Simulation summary

ordered Mg<sub>0.75</sub>Zn<sub>0.25</sub>O [C2/m], (010)-oriented surface, 7.6 Å thin film
functional: HSE06+D3(BJ)
calculated band gap: 2.74 eV

In<sub>2</sub>CTe [R3m], (11-20)-oriented surface, 6.0 Å thin film
functional: PBE+D4
calculated band gap: 0.29 eV